Calculated properties

formula	space group	case	theory	remark	result
Mo at the (10-13)[1-210] symmetric tilt grain boundary in hcp Ru	-	on Ru sites, solute coverage 2.25 atoms/nm²	PBEsol + Landauer transport	the same calculation in r2SCAN missed its lab check on pure metals' clean boundaries; may not be converged	solute-induced increase in specific grain boundary resistance 0.048 fΩ m²; areal resistance 0.368 fΩ m²; electron reflection coefficient R (mean) 39.1 %; G/A (Landauer) 1.064 ×10¹⁵ S/m²
reaction Mo(acac)* + O* → Mo(CH3C(O)CC(CH3)O)* + OH* on Mo(110)	-	acac: acetylacetonate	rev-vdW-DF2	the barrier may be far too high, as the path may not begin at the reactant's lowest pose	C-H separation at the saddle point for the dissociating bond 1.62 Å; H–O distance in the transition state, forming bond 1.15 Å; magnitude of the TS imaginary frequency with the slab atoms held fixed 1026 cm^-1; net charge on the adsorbate at the saddle point (Bader partitioning) -2.11 e; ZPE difference between transition state and initial state -0.15 eV
amorphous InGaZnO4 (a-InGaZnO4)	-	In atom (bonded to 6 O; to 5 O without the defect; 3.02 Å from the defect) at interstitial H (charge -1; as a hydroxyl; nearest metals In at 2.6 Å, Zn at 2.6 Å, Ga at 2.7 Å, Ga at 2.8 Å and In at 3.0 Å)	DFT-r2SCAN	such values missed their lab check, which had only other elements; a learned potential made the glass; metals trap two of the electrons, and in HSE06 such forms are almost never as stable as charge +1; includes a lasting rearrangement of the glass	¹¹⁵In C_Q -321 MHz; EFG tensor asymmetry 0.61
ferroelectric orthorhombic HfO2	-	interstitial tungsten atom (W_i)	DFT-r2SCAN	-	Q_Bader(W), q = +6 3.05 e; Q_Bader(W), q = +5 2.71 e; Q_Bader(W), q = +4 2.34 e; Q_Bader(W), q = +3 1.96 e; Q_Bader(W), q = +2 1.56 e; Q_Bader(W), q = +1 1.25 e
4H-SiC	P63mc	interstitial W, 4H polytype, charge +1, spin 1/2, about C3v symmetry, nucleus: Si with 4 C at 1.77 to 2.05 Å and 1 W at 2.21 Å, 2.21 Å from the atom with the most spin, mean of 3 alike	r2SCAN on HSE06 geometries	-	net unpaired spin inside the atomic Voronoi polyhedron 0.020 electrons
otherwise Cl-terminated Si(001)-(2×1)	-	reaction Si4H10(g) → Si2H5* + Si2H5* (dissociative adsorption) at the two atoms of one dimer (bare Si and bare Si), in-plane supercell area 2.36 nm²	transition-state theory on rev-vdW-DF2//r2SCAN+rVV10	r2SCAN+rVV10 missed its lab check on barriers; a lower path may exist	log10 of the reaction rate per free site in s⁻¹ from the gas at 1 Torr and 400 °C 0.4; log10 of the reaction rate per free site in s⁻¹ from the gas at 1 Torr and 600 °C 0.3; log10 of the reaction rate per free site in s⁻¹ from the gas at 1 Torr and 800 °C 0.3; log10 of the reaction rate per free site in s⁻¹ from the gas at 1 Torr and 1000 °C 0.3; log10 k (s⁻¹) for barrier crossing from the adsorbed state, 400 °C 7.7; log10 k (s⁻¹) for barrier crossing from the adsorbed state, 600 °C 8.8
hydroxylated α-cristobalite SiO2(101) with 4.9 single silanols per nm²	-	etch step (*O)2(*S)SiF + HF(g) + H2O(g) → (*O)(*S)SiF2 + *OH + H2O(g) (HF breaking the Si-O back bond, with H2O as the proton's relay; S in place of one of the site's O neighbours), 1.63 nm² slab cell	RPBE//r2SCAN+rVV10	r2SCAN+rVV10 missed its lab check on barriers	ΔE‡ relative to the adsorbed state 1.51 eV; transition-state energy relative to the separated reactants 0.91 eV; backward barrier from the adsorbed product state 0.49 eV
NiSi	Pnma	randomly placed Ge atoms on Si sites, 12.0 per 100 lattice sites, or 24% of the Si sites	DFT-PBEsol	-	root mean square deviation (RMSD) of atomic positions from the lattice sites 0.05 Å; largest principal strain against the perfect crystal at equal volume (in any cell, uncertain by up to 2 points) 0.6 %